Computed values

rev-vdW-DF2 gives the elementary step cyclo[C(C(CH₃)₂)CHCHC(CH₃)CHCH]* -> cyclo[C(C(CH₂)(CH₃))CHCHC(CH₃)CHCH]* + H* on the Ru(101̄1) surface (remark: this method missed its lab check) an activation energy from the adsorbed reactant of 0.25 eV.

r2SCAN+rVV10//rev-vdW-DF2 gives cyclo[CCCHCHCHCH]* → CCHCHCHCHC* on Rh(111) (remark: the same calculation in rev-vdW-DF2 missed its lab check; the barrier may be too low, as DFT didn't follow the whole path; the slab's lower magnetic state isn't used) an activation energy from the adsorbed reactant of 0.78 eV.

RPBE//rev-vdW-DF2 predicts that the reaction Al(CH3)3* → Al(CH3)2* + CH3* on Al/Ni-terminated NiAl(110) precovered with 1.2 acac per nm² (1.64 nm² cell, acac: acetylacetonate) (remark: the reactant is unbound in this method, so this means little) has an activation energy from the adsorbed reactant of 0.10 eV.

optB88-vdW//rev-vdW-DF2 predicts that the reaction CCCC* → 2 C2* on Si-terminated Mo3Si(110) (remark: the same calculation in rev-vdW-DF2 missed its lab check) has an activation energy from the adsorbed reactant of 1.00 eV.